Calculated properties

| formula | symmetry | method | remark | magnetic moment [Bohr magnetons per atom] |
|---|---|---|---|---|
| PtInSe3 | P-3m1, No. 164 | rev-vdW-DF2 | - | 0.00 |
| Ba3Ga2Ge4 | Cmcm, No. 63 | DFT (r2SCAN) | - | 0.00 |
| ZnSb2 | Pna21, No. 33 | DFT (r2SCAN) | - | 0.00 |
| Na4Cu2MnTiO8 | P-1, No. 2 | r²SCAN+U | the magnetic order is undecided | 0.06 |
| MoTc6Ni | P-6m2, No. 187 | DFT (r2SCAN) | - | 0.00 |
| Sc2MoAs2S2 | R3m, No. 160 | DFT (r2SCAN) | - | 0.00 |
| MgCu5Cd4 | P4/m, No. 83 | DFT (r2SCAN) | - | 0.00 |
| Na3BSe3 | P63/m | hybrid DFT (HSE06) | - | 0.00 |